Q: What does r²SCAN+rVV10 on rescaled r²SCAN geometries give for I at a vacancy trap site in Cu (copper) in Fm-3m, cubic (I coordinated by 12 Cu, vacancy formation energy included, I referenced to gas-phase I2) (remark: not checked against measurements)?
A: The dissolution energy neglecting zero-point vibrations is 2.82 eV and the impurity solution energy after r2SCAN zero-point correction is 2.84 eV.

Task: estimate the r²SCAN+rVV10 result for one HF molecule in H-free amorphous silicon oxycarbide with 9 at.% C (Si42C10O64 model) (lowest-energy solute site in one amorphous cell, centred 2.59 Å from the nearest atom of the solute-free host, minimum solute–host separation r(H–O) = 1.71 Å) (remark: not checked against measurements; the glass is a bond-switching model; for the intact gas, which may also react with the glass).
Answer: solution energy (relative to the free gas, negative if bound) -0.55 eV and ZPE correction to E_sol 0.07 eV

Task: estimate the DD-PBE0 on r²SCAN geometries result for amorphous ZnSnO3 with one added Al atom (q = +3, midgap Fermi level, mean over the most stable site in each supercell) (remark: not checked against measurements; a learned potential made the glass).
Answer: solution energy relative to an isolated Al atom -10.71 eV

Q: What does r2SCAN meta-GGA give for amorphous SiO2 with one added Ca atom (q = +1, midgap Fermi level, mean over the most stable site in each supercell) (remark: not checked against measurements; a learned potential made the glass)?
A: The formation energy in the Ca-rich limit (bulk Ca reference) is -0.99 eV and the solution energy relative to an isolated Ca atom is -3.09 eV.

Task: estimate the r²SCAN on r²SCAN+rVV10 geometries result for one H2 molecule in amorphous Si36N22C28H54 (SiCN:H, [H] = 39 at.%) (min.-energy site, 1 cell, d(center–nearest atom) = 2.59 Å in pristine glass, min. contact d(H···H) = 2.61 Å) (remark: not checked against measurements; the glass is a bond-switching model).
Answer: solution energy (relative to the free gas, negative if bound) -0.05 eV

Q: What does optB86b-vdW on r²SCAN geometries give for substitutional Li on the Ti site in TiAl3 (titanium trialuminide) in I4/mmm, tetragonal (chemical-potential range limited by precipitation of the pure elements or by vacancies forming spontaneously, without other compounds as competing phases) (remark: not checked against measurements)?
A: The solution energy of Li under Ti-rich conditions, relative to bulk Li is 1.49 eV and the solution energy of Li under Al-rich conditions, relative to bulk Li is -0.12 eV.

Task: estimate the rev-vdW-DF2 on r²SCAN+rVV10 geometries result for one CO2 molecule in amorphous SiO2 of ordinary density, built by bond switching (at one cell's lowest site, centred 2.97 Å from the nearest atom of the undisturbed glass, closest contact C to O 2.98 Å) (remark: not checked against measurements; the glass is a bond-switching model).
Answer: solution energy (relative to the free gas, negative if bound) -0.43 eV

Q: What does HSE06 on r²SCAN geometries give for amorphous Al3O3N with one added Ru atom (q = +2, midgap Fermi level, mean over the most stable site in each supercell) (remark: not checked against measurements; a learned potential made the glass)?
A: The solution energy relative to an isolated Ru atom is -2.26 eV.